[HSE] MgHgSi2P4 in I-4, tetragonal, Ag replacing Mg, 1-in-8 replacement (remark: doubtful: it includes the strain energy of another functional's geometry): energy of substitution = 2.32 eV
[rev-vdW-DF2] Ge8S3Se4Te in Cm, monoclinic, Br replacing Se (site 2 of 4), 1-in-12 replacement: energy of substitution = 0.22 eV